DFT results

Crystal & Symmetry & Method & Remark & Enthalpy of formation [eV atom⁻¹] \\
\hline
Zr2BrCl3I4 & No. 1 & rev-vdW-DF2 & - & -1.59 \\
ZrTi5BSb2 & No. 38 & PBEsol & - & -0.61 \\
Ni4AgAl5 & No. 123 & BEEF-vdW & doubtful: it includes the strain energy of another functional's geometry & -0.53 \\
Fe2Ir & No. 12 & r²SCAN & - & -0.09 \\
Pt5Cu & No. 123 & r²SCAN & - & -0.05 \\
MnAg6Pt2 & No. 71 & r²SCAN & doubtful: it includes the strain energy of another functional's geometry & -0.05 \\
Pd2AuIn2 & No. 127 & MACE-MPA-0 (machine-learned potential) & - & -0.38 \\
Lu4Se3S & Pm-3m & PET-MAD-S 1.6 (machine-learned potential) & - & -1.89 \\
Pd8GaGe2 & Immm & PET-MAD-S 1.6 (machine-learned potential) & - & -0.48 \\
Cs4CuAgNb2S8 & No. 22 & HSE06 & - & -1.19 \\
Sn4PtS3Se7 & No. 8 & r²SCAN+rVV10 & - & -0.48 \\
LiAgCuTaTe4 & P222 & HSE06 & - & -0.52 \\
orthorhombic antiperovskite Ba3GeO & - & HSE06 & doubtful: it includes the strain energy of another functional's geometry & -1.39 \\
Bi6Te3S5 & No. 8 & PET-OMat-S (machine-learned potential) & doubtful: it includes the strain energy of another functional's geometry & -0.20 \\
In4TeSe2S & No. 6 & r²SCAN+D3(BJ) & - & -0.62 \\
Hf2Nb3C2N3 & No. 12 & PET-OMAD-S (machine-learned potential) & - & -1.25 \\
Li3TaO4 (lithium orthotantalate) & No. 217 & MACE-MPA-0 (machine-learned potential) & - & -2.62 \\
Au2Ag3 & No. 12 & r²SCAN & - & -0.07 \\
CdHg2Se2Te & No. 36 & SOGGA & doubtful: it includes the strain energy of another functional's geometry & -0.24 \\
Ba2MgZn3Si4 & No. 115 & LDA & - & -0.34 \\
Sc3Ga & Pm-3m & vdW-DF3-opt1 & doubtful: it includes the strain energy of another functional's geometry & -0.34 \\
Ba2In2AsP & Pmn21 & PBEsol+D3 & doubtful: it includes the strain energy of another functional's geometry & -0.82 \\
LuNiIn2 & Cmcm & r²SCAN & - & -0.48 \\
Al2SiSe & No. 122 & PET-OMAD-S+D3(BJ) (machine-learned potential) & - & -0.19 \\